DFT results

According to r2SCAN+rVV10, harmonic, orthorhombic NbSe5 [Cmcm] has a lowest zone-center optical phonon frequency from r2SCAN (imaginary modes shown as negative) of 31 1/cm, a r2SCAN wavenumber of the highest optical mode at Γ excluding the non-analytical term of 327 1/cm, a softest cell-doubling zone-boundary phonon in r2SCAN (imaginary frequencies given as negative) of -63 1/cm, a frequency of the most unstable phonon mode from r2SCAN (negative, or 0 if all modes are stable) of -63 1/cm and a highest phonon frequency calculated with r2SCAN of 327 1/cm. At the r2SCAN, harmonic level, rhombohedral Hf2Ta2C3 [R-3m] shows a lowest zone-center optical phonon frequency from r2SCAN (imaginary modes shown as negative) of 84 1/cm, a r2SCAN wavenumber of the highest optical mode at Γ excluding the non-analytical term of 689 1/cm, a softest cell-doubling zone-boundary phonon in r2SCAN (imaginary frequencies given as negative) of 49 1/cm, a frequency of the most unstable phonon mode from r2SCAN (negative, or 0 if all modes are stable) of 0 1/cm, a highest phonon frequency calculated with r2SCAN of 702 1/cm and an average phonon frequency ⟨ω⟩ calculated with r2SCAN of 346 1/cm.